Simulation summary

TASK gives a Si vacancy near the interface of SiO2 on Si(001) under 1.5% biaxial tension (depth 2.1 Å in Si (interface 1), site coordinated by 4 Si) (remark: one site in one model; one charge is only metastable; the defect moves or rebonds away from this site; includes a wider rearrangement of the stack; a lower state of another sort isn't counted; the same calculation in HSE06 missed its lab check) a (-1/-2) charge transition level above the Si VBM of 0.97 eV.